Simulation summary

[MACE-MPA-0 (machine-learned potential)] B4PN3 (Pm-3m) (remark: doubtful: the cell and its end members may not have kept one structure): energy relative to the composition-weighted average of BP and BN in their Fm-3m forms = 638.2 meV per atom
[r²SCAN+rVV10] ordered PtGe0.5Si0.5 (P2_1/c), (001) slab, 11.0 Å thick layer: DOS within ~0.2 eV of E_F = 0.325 states/eV per atom
[PET-OMat-S (machine-learned potential)] ZrGa2-type Al2Ti: E_form = -0.44 eV atom⁻¹
[PET-OMAD-S (machine-learned potential)] Ge5SiTa3 (C2): Voigt–Reuss–Hill shear modulus = 110.7 GPa, Young's modulus (Voigt–Reuss–Hill average) = 270.9 GPa
[DFT (PBEsol)] GaAl3Sb4 (Pm): E_form = -0.10 eV atom⁻¹
[DFT (PBEsol)] hexagonal O3Y2 (P-3m1), neutral V_O (6-fold site), calculated in a cell of 30 atoms: mean outward NN displacement Δr around the defect = 0.055 Å, largest host-atom relaxation distance = 0.055 Å
[HSE06 hybrid DFT] C5Si3Ti2 (R3m): calculated maximum bandgap in the neighbourhood of the Fermi energy = 2.072 eV, calculated energy of the lowest unoccupied state relative to the highest occupied state = 2.072 eV
[DFT (PBE)] CoNiSi2 (Pmc2_1), (010) slab, 23.0 Å thick layer: DOS within ~0.2 eV of E_F = 0.393 states/eV per atom
[PBE+D3(BJ)] TiSn2S6 (P-3m1), neutral Ti vacancy, 36-atom cell: mean outward NN displacement Δr around the defect = -0.075 Å, largest host-atom relaxation distance = 0.693 Å
[SevenNet-l3i5+D3(BJ) (machine-learned potential)] GaInS3 (R3c): E_form = -0.63 eV atom⁻¹
[MACE-MPA-0 (machine-learned potential)] CaCdO4Zn2 (Amm2): aggregate shear-wave velocity V_S = 2.090 km s⁻¹, θ_D from the mean sound velocity = 282.8 K
[r²SCAN+rVV10] W4SSe7 (Pm), neutral Se vacancy (site 5 of 7), 24-atom cell, from the pure elements: formation energy E_f = 3.40 eV